{"formula": "Ag8InSbBi2", "sg": "No. 115", "case": "2/2 SL", "xc": "HSE06", "computed band gap [eV]": 0.00}
{"formula": "MgCdC3", "sg": "No. 13", "case": "2/2 SL", "xc": "r2SCAN", "mean distance from Mg to its 6 nearest neighbours [Å]": 2.449, "mean distance from Cd to its 6 nearest neighbours [Å]": 2.520}